formula, symmetry, case, method, remark, highest zone-center phonon frequency [cm-1]
WHfMo2S8, P-6m2, -, rVV10, without LO-TO splitting, 427
TaSe2, R-3m, "+3% biaxial strain in the (0001) plane, other dimensions held", r2SCAN+D3(BJ), without LO-TO splitting, 254
rhombohedral ordered SnSe0.8Te0.2, "R-3m, No. 166", -, r²SCAN, without LO-TO splitting, 151
cubic Cu3PSe4 (copper selenophosphate), "P-43m, No. 215", "+1% biaxial strain in the (001) plane, other dimensions held", SevenNet-l3i5 (machine-learned potential), without LO-TO splitting, 265